Within r²SCAN+rVV10, the etch step (*Si)(*SiH)2Si(NH2) + HF(g) → (*Si)(*SiH)SiF(NH2) + *SiH2 (HF breaking the Si-Si chain bond) on H-terminated Si(110) (one H per surface Si atom) (1.25 nm² cell) (remark: its k-points omit Γ, so the gap may be too wide) is found to have a calculated pre-reaction bandgap of the thin slab with surface states of 2.07 eV, a calculated gap between the highest occupied and lowest unoccupied levels of the thin slab at the TS, including surface states of 2.04 eV and a calculated electronic gap of the thin slab model with surface-bound products, counting surface states of 2.03 eV.
Within HSE06-D3(BJ)//r²SCAN+rVV10, the etch step (*Ge)2(*GeBr)GeBr + H2O(g) + H2O(g) → (*Ge)2(*GeBr)Ge(OH) + HBr(g) + H2O(g) (H2O replacing Br, with a second H2O as the proton's relay) on Br-terminated Ge(100)-(2×1) (one Br per dimer atom) (1.28 nm² cell) (remark: its k-points omit Γ, so the gap may be too wide) is found to have a calculated pre-reaction bandgap of the thin slab with surface states of 1.63 eV, a highest occupied orbital energy of the initial slab on the absolute vacuum scale of -6.29 eV, a position of the slab's lowest empty level prior to reaction, with the vacuum level set to zero of -4.66 eV, a calculated thin-slab E_gap incl. surface states after reaction and desorption of any volatile product of 1.65 eV, a vacuum-referenced energy of the slab's highest occupied state after reaction and desorption of any volatile product of -6.23 eV and a vacuum-aligned lowest unoccupied level of the product slab, free of gaseous products of -4.58 eV.
Within HSE06-D3(BJ)//r²SCAN+rVV10, the etch step (*O)3Si(OH) + HF(g) → (*O)2SiF(OH) + *OH (HF breaking the Si-O back bond, with a neighbouring group of the surface as the proton's relay) on α-SiO₂ (quartz) (10-10) with 7.6 vicinal Si–OH per nm² (1.31 nm² cell) is found to have a calculated pre-reaction bandgap of the thin slab with surface states of 7.54 eV, a highest occupied orbital energy of the initial slab on the absolute vacuum scale of -9.41 eV, a position of the slab's lowest empty level prior to reaction, with the vacuum level set to zero of -1.87 eV and a calculated electronic gap of the thin slab model with surface-bound products, counting surface states of 7.35 eV.
Within HSE06-D3(BJ)//r²SCAN+rVV10, the etch step (*N)2(*NH)SiBr + HCl(g) → (*N)2SiBrCl···*NH2 (HCl adding across the Si-N back bond (to *NH)) on (0001) surface of β-Si₃N₄ terminated by NH₂ (6.0 nm⁻²) and NH (6.0 nm⁻²) (1.50 nm² cell) is found to have a calculated pre-reaction bandgap of the thin slab with surface states of 4.42 eV, a highest occupied orbital energy of the initial slab on the absolute vacuum scale of -5.16 eV and a position of the slab's lowest empty level prior to reaction, with the vacuum level set to zero of -0.74 eV.
Within HSE06-D3(BJ)//r²SCAN+rVV10, the reaction B(C2H5)3(g) + H* → B(C2H5)2* + C2H6(g) (exchange with a surface group; the molecule's C atom bonds to the surface group's H atom, and the rest of the molecule stays on the surface) at a surface Al atom on H-covered AlN(0001) (H on three top atoms in four, 1.00 nm² cell) (remark: its k-points omit Γ, so the gap may be too wide) is found to have a calculated pre-reaction bandgap of the thin slab with surface states included of 4.84 eV, a top of the slab's occupied states referenced to vacuum before the step of -8.65 eV, a slab ε_LUMO referenced to the vacuum level (before reaction) of -3.81 eV, a calculated gap between the highest occupied and lowest unoccupied levels of the thin slab at the transition state (surface states included) of 3.48 eV, a calculated energy gap of the reacted thin slab including surface states once any gaseous product has left of 3.76 eV and a vacuum-referenced highest occupied level of the reacted slab once any volatile product has desorbed of -6.60 eV.